Computed values

## cobalt monosilicide (space group P2₁3), freestanding 1.75-nm-thick (100)-oriented thin film, N = 32 atomic layers, both surfaces ending in Co/Si, truncated 1.32 Å above the next Co/Si layer, T = 300 K, J ∥ lower-conductance in-plane <100> axis, atomic-sphere-projected weights
r2SCAN results
remark: magnetic here, unlike the bulk, perhaps spuriously; functionals differ widely on its moments
layer-resolved ballistic conductance fraction (layer 13 from the top, Si plane): 0.2 %
layer-resolved ballistic conductance fraction (layer 14 from the top, Co plane): 2.6 %
layer-resolved ballistic conductance fraction (layer 15 from the top, Co plane): 3.4 %
layer-resolved ballistic conductance fraction (layer 16 from the top, Si plane): 0.2 %
layer-resolved ballistic conductance fraction (layer 17 from the top, Si plane): 0.3 %
layer-resolved ballistic conductance fraction (layer 18 from the top, Co plane): 4.2 %